First-principles data

compound  space group  method  calculated least direct gap slope with log volume [eV]  hydrostatic bulk modulus [GPa]
SnHgRb$_{2}$Se$_{4}$  No. 121  r2SCAN+rVV10  -0.88  23.9